Formula, Case, Theory, Remark, Result
"dried amorphous SiO2, with strained, exposed Si and 1.4 free OH per nm²", "reaction aniline → NHPh* + H* (by N-H scission, opening one of the surface's Si-O bonds), 1.45 nm² cell, gas at 10 Pa", transition-state theory on HSE06-D3(BJ)//r2SCAN+rVV10, r2SCAN+rVV10 missed its lab check on sticking probabilities; one patch of a glass that a learned potential made; the slab has a lower form, "Arrhenius activation energy of the reaction from the adsorbed state (250 °C) 0.61 eV; log10 of the rate constant of the reaction from the adsorbed state in s⁻¹ (250 °C) 7.2; log10 of the reverse rate constant in s⁻¹ (250 °C) 4.0; log10 of the forward rate per site in s⁻¹, ignoring the reverse reaction (250 °C) 4.4"
zinc blende Al0.75Sc0.25N with In on 4.17% of the cation sites, "stress-free, one quasi-random Al34Sc12In2N48 cell", DFT-PBEsol, not checked against measurements, energy relative to the wurtzite phase 89.7 meV per formula unit